Simulation summary

crystal, symmetry, system, method, remark, result
CSi2, "P3m1, no. 156", -, DFT (r2SCAN), -, cell volume per atom 13 Å^3/atom
Mg2Cd2S3Se, "Cmmm, no. 65", ε_biax = +1% in the (010) plane, DFT-PBE, -, maximum distance from Cd to its first-shell neighbors 2.749 Å; strain perpendicular to the (010) plane -0.713 %
InGaAsSb, "R3m, no. 160", ε_biax = +2.4% in the (0001) plane, DFT-PBE, -, electronic density of states near the Fermi level (within about 0.2 eV) 0.113 states/eV per atom; energy difference ΔE with respect to the unstrained lattice 8.872 meV atom⁻¹; average of the two in-plane principal stresses (tension taken as positive) 1.912 GPa
Ba5MoCr4O15, Amm2, -, DFT (r2SCAN), -, maximum local spin moment 2.600 Bohr magnetons
Na2Sn2O3, "R-3m, no. 166", -, SevenNet-0 (machine-learned potential), -, formation energy from the elements -1.4 eV atom⁻¹
Sc3Al, "P63/mmc, no. 194", -, DFT (LDA), -, electronic density of states near the Fermi level (within about 0.2 eV) 1.595 states/eV per atom
ScAl3O6, "Cm, no. 8", -, DFT-PBEsol, -, volumetric mass density 3.575 g/cc; average nearest-neighbor distance ⟨dNN⟩ 1.813 Å; lattice parameter a 12.16 Å; b-axis lattice constant 3.022 Å; length of lattice vector c 5.757 Å; conventional unit cell angle β 103.1 °
rock-salt CrN, -, -, DFT-PBE, not the ground state, total magnetic moment per atom 1.4 μ_B/atom